According to r2SCAN, wurtzite AlN with Y on 33.3% of the cation sites ((0001) film at +2% biaxial strain, one quasi-random Al32Y16N48 cell, single domain) (remark: not checked against measurements) has a piezoelectric modulus e33 of 2.32 C m⁻², a piezoelectric modulus e31 of -0.65 C m⁻², a piezoelectric modulus e15 of -0.25 C m⁻² and an e31,f of -1.90 C m⁻². According to ωB97M-V/SMD//B3LYP-D4 with 12 explicit outer waters, the formation of [B(C6H5O2)(OH)2] and H2O from [B(OH)3] and C6H6O2 in aqueous solution (ligand, in any protonation state: catecholate) (remark: not checked against measurements, and ωB97M-V/SMD's mean absolute error on binding constants is 1.8 log units) has a logarithm of the equilibrium constant (log_10 K) at 25 °C of -1.9 and a standard reaction free energy ΔG° at 25 °C of 10.8 kJ mol⁻¹. According to HSE06 ΔSCF on r2SCAN geometries, a Ga atom (with a share of the trapped electrons; neighbours O at 1.86, 1.91 and 1.93 Å; nearest metal Ga at 2.43 Å; 2.97 Å from the defect) at interstitial H (charge -1; as a hydroxyl; nearest metals Ga at 2.4 Å, In at 2.6 Å, Ga at 2.9 Å, Ga at 3.0 Å and Ga at 3.1 Å) in a-InGaO (In:Ga = 1:1) (remark: not checked against measurements; a learned potential made the glass; metals trap two of the electrons, and in HSE06 such forms are almost never as stable as charge +1; includes a lasting rearrangement of the glass; without the cell's charged background, about 0.2 eV higher per unit of positive charge) has a ΔBE(Ga 2p) relative to the Ga mean in the defect-free film of -0.38 eV. According to PBE0-D3(BJ)//ωB97X-D3(BJ), the gas-phase dissociative electron attachment e⁻ + GeMe2Br2 → GeMeBr2 + CH3⁻ (remark: not checked against measurements) has a thermodynamic threshold energy at 0 K of 3.26 eV. According to r2SCAN ΔSCF, the nearest metal to an H on metal at interstitial H (charge -1) in a-GaZnO (Ga:Zn = 1:5) (remark: not checked against measurements; a learned potential made the glass; some sites include a lasting rearrangement of the glass; most sites probably have a lower form) has a Zn 2p ΔBE spread (1σ over the 7 selected sites that are Zn) of 0.21 eV. At the HSE06 on r2SCAN+rVV10 geometries level, t-phase (P42/nmc) HfO2 with Sc dopants on 6.25% of cation sites and both compensating (1.56%) and uncompensated (1.56%) vacancies on the O sublattice (stress-free, one quasi-random Hf30Sc2O62 cell) (remark: not checked against measurements; the tetragonal cell is distorted, and is tetragonal only on average) shows a top of the occupied states relative to that of the polar Pca2_1 phase, anion-aligned of 0.78 eV and a CBM position referenced to the CBM of the polar Pca21 phase, using anion alignment of 0.61 eV. According to HSE06-D3(BJ) on r2SCAN+rVV10 geometries, one NO molecule on free-standing monolayer h-BN with a triangular nine-atom hole (six B and three N) whose 9 rim atoms each carry one H (remark: r2SCAN+rVV10 missed its lab check on the few such cases measured; partly strain, at r2SCAN+rVV10's lattice constant) has a ΔE (free gas → permeation TS) of 0.006 eV and a barrier to pass through the sheet from its deepest physisorption well of 0.181 eV. At the RPBE//r2SCAN+rVV10 level, the reaction 1/2 F2(g) → F(surface) on initially bare W(110), after adsorbing 28.3 F per nm² (0.85 nm² cell) (remark: r2SCAN+rVV10 missed its lab check; a rebuilt layer, which a real surface needn't reach) shows an integral reaction energy at this coverage, averaged from zero coverage of -3.20 eV and an incremental reaction energy, averaged from 21.2 per nm² up to this coverage of -2.96 eV.